Q: What does vdW-DF-cx give for Sr3Mg4La (space group P4/mmm, #123)?
A: The density of states within about 0.4 eV of the Fermi energy is 0.902 states/eV per atom.

Q: What does mBEEF give for the point defect Nb_{Ta} (next to 4 Co and 8 Ru) in Ta2Ru5Co (space group P4/mmm, #123) (with 25% niobium)?
A: The density of states within about 0.4 eV of the Fermi energy is 1.073 states/eV per atom.